LiCaFeAs2 in P21/c by r²SCAN -> calculated direct gap E_g^dir 0.55 eV
KCeNiAcO6 in F-43m by r²SCAN+rVV10 -> net magnetization 0.00 μB per atom
Cs2PuCl6 in P-3m1 by LDA -> attenuation length at a wavelength of 30.4 nm from time-dependent DFT 68.0 nm, attenuation length at a wavelength of 58.4 nm from time-dependent DFT 11.5 nm, TD-DFT reflectivity R at λ = 30.4 nm 0.41 %, TD-DFT reflectivity R at λ = 58.4 nm 10.3 %, 1/e absorption depth at 30.4 nm normalised to that at 58.4 nm 5.9
CaSb2 in P21/m by r²SCAN+rVV10 -> mean atomic volume 28.7 Å³ per atom
Cs2LiVS4 in Fddd by r²SCAN -> calculated energy band gap 1.80 eV
NaZnP in Pnma by r²SCAN -> ΔE_f -0.53 eV atom⁻¹
CaCdGe in P-62m by r²SCAN -> ρ 5.43 g/cc, energy relative to the most stable decomposition products -62 meV/atom, cohesive energy E_c 2.92 eV atom⁻¹, density of states at the Fermi level 0.04 per eV per atom
Tl4(BO3)Cl in Amm2 by HSE -> calculated direct gap E_g^dir 2.40 eV
Pd5GaI2 in I4/mmm by PBEsol with the coupling to phonons -> linear specific heat coefficient 8.43 mJ/(mol K²)
Li8SnO6 in R-3 by r²SCAN+rVV10 -> lowest optical phonon frequency at Γ 205 1/cm, max. Gamma-point phonon frequency (incl. LO/TO splitting) 774 1/cm
Gd2S3-type Y2O3 in Pnma by r²SCAN -> net magnetization 0.00 μB per atom
YbAl2C2 in P-3m1 by r²SCAN -> mean atomic volume 12.6 Å³ per atom